DFT results

Compound	Functional	Remark	BDE(0 K) [eV]
gas-phase dissociation GaCl2(StBu) → GaCl(StBu) + Cl	ωB97M-V//ωB97X-D3(BJ)	not checked against measurements	4.22
the gas-phase dissociation AlF3(NHMe2) → AlF2(NHMe2) + F	r²SCAN-D4//ωB97X-D3(BJ)	not checked against measurements	7.04